DFT results

r2SCAN meta-GGA gives Ba$_{2}$CaPd$_{9}$ [R-3m] a mean Bader charge (Ba) of 1.17 e, a mean Bader charge (Ca) of 1.48 e and a mean Bader charge (Pd) of -0.42 e.
r2SCAN meta-GGA gives TbPtGa [Pnma] a mean Bader charge (Tb) of 1.63 e, a mean Bader charge (Pt) of -1.73 e and a mean Bader charge (Ga) of 0.10 e.